Formula & Symmetry & System & Theory & Remark & Result \\
\hline
InCl$_3$ & - & nanosheet & r²SCAN & - & average electron effective mass 0.84 m_0 \\
SnSi5C6 & P3m1 & - & PET-OMat-S (machine-learned potential) & - & average volume per atom 11.4 Å^3/atom \\
BaCaMg$_4$As$_4$ & P2/m & -0.8% biaxial strain in the (001) plane & PET-OMAD-S (machine-learned potential) & - & average volume per atom 24.5 Å^3/atom \\
MoAsBr & R3m & - & DFT-LDA & doubtful & mean high-frequency relative permittivity 21.89; directionally averaged long-wavelength refractive index 4.679 \\